Simulation summary

- HO-Si(NH)-NH-Si-SH dimer configuration at an applied strain of −1%: r²SCAN ΔSCF with a full core hole O 1s binding energy shift -0.29 eV, Si 2p chemical shift for the right-hand atom 1.30 eV
- NC-Si(O)(O)-CH2-Si-OH dimer configuration at an applied strain of +0.5%: VASP (PBE, half hole) O 1s binding energy shift -0.10 eV, Si 2p chemical shift for the right-hand atom 1.22 eV
- Cl–Si(O)(O)–O–Si–CH3 surface dimer (ε = +0.5%): VASP (PBE, half hole) O 1s binding energy shift -0.41 eV, Si 2p chemical shift for the right-hand atom 1.21 eV
- NC–Si–NH–Si(NH)(O)–F surface dimer under −0.4% strain: r²SCAN ΔSCF with a full core hole O 1s binding energy shift -0.74 eV, Si 2p chemical shift for the right-hand atom 2.83 eV
- H3CO–Si(O)(O)–Si(O)(O)–NH2 dimers at +1.5% strain: r²SCAN ΔSCF with a full core hole O 1s binding energy shift 0.52 eV, Si 2p XPS shift of the left-hand atom 2.76 eV
- HS–Si–O–Si(NH)–NH2 surface dimer: Quantum ESPRESSO (PBE, equivalent core) O 1s binding energy shift -0.43 eV, Si 2p XPS shift of the left-hand atom 1.56 eV
- HO–Si(CH2)–O–Si–CCH surface dimer at +1.5% strain: Quantum ESPRESSO (PBE, equivalent core) O 1s binding energy shift 0.25 eV, Si 2p chemical shift for the right-hand atom 1.46 eV
- Si–Si(O)(O) dimer capped with F on the left and CH3 on the right at a strain of +1%: Quantum ESPRESSO (PBE, equivalent core) O 1s binding energy shift -0.68 eV, Si 2p XPS shift of the left-hand atom 1.13 eV, Si 2p chemical shift for the right-hand atom 2.31 eV
- H3CO–Si–Si(O)(O)–OH dimers: VASP (PBE, initial state) O 1s binding energy shift -0.03 eV, Si 2p XPS shift of the left-hand atom 0.46 eV, Si 2p chemical shift for the right-hand atom 1.49 eV
- H3CO–Si(NH)(O)–CH2–Si–H dimer under −1% strain: Quantum ESPRESSO (PBE, equivalent core) O 1s binding energy shift 0.97 eV, Si 2p XPS shift of the left-hand atom 2.99 eV
- HO–Si–CH2–Si(O)–OH surface dimer under −1% strain: VASP (PBE, half hole) O 1s binding energy shift -0.49 eV, Si 2p XPS shift of the left-hand atom 1.06 eV, Si 2p chemical shift for the right-hand atom 1.63 eV
- H–Si(μ-O)Si–PH2 surface dimer: Quantum ESPRESSO (PBE, equivalent core) O 1s binding energy shift -0.85 eV, Si 2p XPS shift of the left-hand atom 1.08 eV, Si 2p chemical shift for the right-hand atom 1.23 eV
- surface of H3CO–Si–CH2–Si(O)(O)–OH dimers: VASP (PBE, initial state) O 1s binding energy shift 0.37 eV, Si 2p XPS shift of the left-hand atom 0.69 eV, Si 2p chemical shift for the right-hand atom 0.90 eV
- HO-Si-S-Si(O)(O)-NH2 dimer structure at a strain of +0.5%: r²SCAN ΔSCF with a full core hole O 1s binding energy shift -0.78 eV, Si 2p chemical shift for the right-hand atom 3.36 eV
- Si–Si(O) dimer functionalized with H2N– on the left and –OCH3 on the right: VASP (PBE, half hole) O 1s binding energy shift -0.10 eV, Si 2p XPS shift of the left-hand atom 0.46 eV
- H3CO–Si(NH)–O–Si–CN surface dimer at +1.5% strain: Quantum ESPRESSO (PBE, equivalent core) O 1s binding energy shift -0.04 eV, Si 2p XPS shift of the left-hand atom 1.72 eV, Si 2p chemical shift for the right-hand atom 1.60 eV
- surface of H3C–Si–Si–OH dimers strained by −2%: VASP (PBE, initial state) O 1s binding energy shift 0.30 eV, Si 2p XPS shift of the left-hand atom 0.04 eV
- HS–Si–S–Si–OH surface dimer: Quantum ESPRESSO (PBE, equivalent core) O 1s binding energy shift -0.24 eV, Si 2p XPS shift of the left-hand atom 0.90 eV, Si 2p chemical shift for the right-hand atom 1.22 eV
- H3C–Si(μ-CH2)Si–OH dimer structure strained by −1%: Quantum ESPRESSO (PBE, equivalent core) O 1s binding energy shift 0.22 eV, Si 2p XPS shift of the left-hand atom 0.68 eV
- H3C–Si–CH2–Si(O)(O)–NH2 surface dimer under −1% strain: VASP (PBE, half hole) O 1s binding energy shift -0.72 eV, Si 2p XPS shift of the left-hand atom 0.54 eV
- F–Si(CH2)–O–Si–OCH3 surface dimer (ε = +2%): VASP (PBE, initial state) O 1s binding energy shift -0.23 eV, Si 2p XPS shift of the left-hand atom 0.75 eV, Si 2p chemical shift for the right-hand atom 0.82 eV
- H3C–Si–O–Si–OCH3 surface dimer: VASP (PBE, initial state) O 1s binding energy shift 0.03 eV, Si 2p XPS shift of the left-hand atom 0.42 eV
- H–Si–O–Si(O)–OCH3 dimers at +1% strain: Quantum ESPRESSO (PBE, equivalent core) O 1s binding energy shift 0.34 eV, Si 2p XPS shift of the left-hand atom 1.22 eV, Si 2p chemical shift for the right-hand atom 2.17 eV
- H3CO–Si(O)–O–Si–CCH surface dimer at +1% strain: VASP (PBE, half hole) O 1s binding energy shift 0.12 eV, Si 2p chemical shift for the right-hand atom 1.34 eV
- H3C-Si-O-Si(NH)-OCH3 dimer structure at a strain of −1%: VASP (PBE, half hole) O 1s binding energy shift 0.59 eV, Si 2p XPS shift of the left-hand atom 1.29 eV
- OH-functionalized Si surface made up of Br-Si-Si-OH dimers: VASP (PBE, initial state) O 1s binding energy shift -0.18 eV, Si 2p XPS shift of the left-hand atom 0.53 eV
- dimer-reconstructed HO–Si(NH)–S–Si–OH surface: VASP (PBE, initial state) O 1s binding energy shift 0.23 eV, Si 2p XPS shift of the left-hand atom 0.68 eV, Si 2p chemical shift for the right-hand atom 0.85 eV
- +1%-strained HO–Si(O)(O)–O–Si–Br dimer structure: VASP (PBE, half hole) O 1s binding energy shift 0.85 eV, Si 2p chemical shift for the right-hand atom 1.59 eV
- Si–Si(O) dimer capped with H on the left and OCH3 on the right at a strain of −0.5%: Quantum ESPRESSO (PBE, equivalent core) O 1s binding energy shift 0.09 eV, Si 2p XPS shift of the left-hand atom 0.12 eV
- H–Si(O)(O)–O–Si–CH3 surface dimer (ε = +0.5%): Quantum ESPRESSO (PBE, equivalent core) O 1s binding energy shift -0.03 eV, Si 2p chemical shift for the right-hand atom 1.41 eV
- O-bridged dimer HCC-Si-O-Si-H (ε = −1%): VASP (PBE, initial state) O 1s binding energy shift -0.26 eV, Si 2p XPS shift of the left-hand atom 0.70 eV
- H2N-Si(O)-NH-Si-NH2 dimer configuration at an applied strain of −1%: VASP (PBE, half hole) O 1s binding energy shift -1.25 eV, Si 2p chemical shift for the right-hand atom 1.19 eV